First-principles data

beta-iron disilicide by DFT (r2SCAN) -> rms displacement along one axis at 298 K (Fe) 0.049 Å, rms displacement along one axis at 298 K (Si) 0.058 Å
CaSe4Sr3 [Cmmm] by r²SCAN+rVV10 -> rms displacement along one axis at 298 K (Sr) 0.094 Å, rms displacement along one axis at 298 K (Ca) 0.102 Å, rms displacement along one axis at 298 K (Se) 0.094 Å
BaBiLi [P63/mmc] by r²SCAN+rVV10 -> rms displacement along one axis at 298 K (Li) 0.161 Å, rms displacement along one axis at 298 K (Ba) 0.117 Å, rms displacement along one axis at 298 K (Bi) 0.111 Å
LiNbO3-type nickel titanium oxide by r²SCAN+U -> rms displacement along one axis at 298 K (Ni) 0.065 Å, rms displacement along one axis at 298 K (Ti) 0.060 Å, rms displacement along one axis at 298 K (O) 0.071 Å
LiBrO4·3H2O [P63mc] by r²SCAN+rVV10 -> rms displacement along one axis at 298 K (Li) 0.141 Å, rms displacement along one axis at 298 K (H) 0.202 Å, rms displacement along one axis at 298 K (Br) 0.114 Å, rms displacement along one axis at 298 K (O) 0.145 Å
2H-molybdenum sulfoselenide [P63mc] by r²SCAN+rVV10 -> rms displacement along one axis at 298 K (Mo) 0.066 Å, rms displacement along one axis at 298 K (Se) 0.075 Å, rms displacement along one axis at 298 K (S) 0.076 Å
MgS8V4 [F-43m] by DFT (r2SCAN) -> rms displacement along one axis at 298 K (Mg) 0.091 Å, rms displacement along one axis at 298 K (V) 0.080 Å, rms displacement along one axis at 298 K (S) 0.085 Å
Ba2La2Mn4O11 [Cmmm] by r²SCAN+U -> rms displacement along one axis at 298 K (Ba) 0.078 Å, rms displacement along one axis at 298 K (La) 0.067 Å, rms displacement along one axis at 298 K (Mn) 0.060 Å, rms displacement along one axis at 298 K (O) 0.086 Å